Simulation summary

When the rhombohedral FLuS(11-20) surface (R-3m, no. 166) (film thickness 3.9 Å) is calculated with r2SCAN, the electron affinity (EA) is 3.34 eV.
When the orthorhombic F3Li2Rb(100) surface (Immm, no. 71) (film thickness 9.6 Å) is calculated with r2SCAN+SOC, the electron affinity (EA) is 0.50 eV.
When the cubic PoRa(001) surface (Fm-3m, no. 225) (film thickness 14.6 Å) is calculated with HSE12, the electron affinity (EA) is 2.21 eV.
We ran TM on the cubic NiPbTh(110) surface (F-43m, no. 216) (film thickness 9.3 Å) and found that its electron affinity (EA) is 3.37 eV.
When the orthorhombic GaInSb2(110) surface (Pmc21, no. 26) (film thickness 11.6 Å) is calculated with r2SCAN-L, the electron affinity (EA) is 3.88 eV.
We ran HSE06 on the (100) surface of In4AlP3Sb2 (I-4m2) (6.4 Å film) and found that its electron affinity (EA) is 4.46 eV.
When a (110)-cut slab of BiCaCu (around 9 angstroms thick, outermost calcium swapped out for magnesium) is calculated with LDA, the electron affinity (EA) is 3.96 eV.
When a free-standing 2D crystal of rhombohedral MgO6Si2Sn (R3, no. 146) (2-layer slab) is calculated with PBEsol+D3(BJ) (remark: doubtful), the electron affinity (EA) is 0.88 eV.
We ran HISS on a sheet of VNICl3 (P-1) (2 layers) and found that its electron affinity (EA) is 4.68 eV.
We ran r2SCAN on a free-standing 2D crystal of NiO8Pt3 and found that its electron affinity (EA) is 6.45 eV.
We ran r2SCAN on the orthorhombic antiperovskite Ba3GeO(100) surface (film thickness 11.3 Å) and found that its electron affinity (EA) is 1.59 eV.
We ran HISS on a sheet of La2GeI2 (P-3m1) (2 layers) and found that its electron affinity (EA) is 4.51 eV.